First-principles data

| Formula | Symmetry | System | Theory | Electronic density of states near the Fermi level (within about 0.2 eV) [states/eV per atom] |
|---|---|---|---|---|
| RbAg3I6 | Cmmm | - | DFT-PBEsol | 0.396 |
| Mg2PtSn | Cmc2_1 | - | DFT (LDA) | 0.339 |
| Zr2Mn3Al | R-3m | at p = 5 GPa | BLYP | 1.043 |
| BaSrPt2Zn3 | Cm | at the lattice parameters of BaSrPt2Al3 | HSEsol | 0.442 |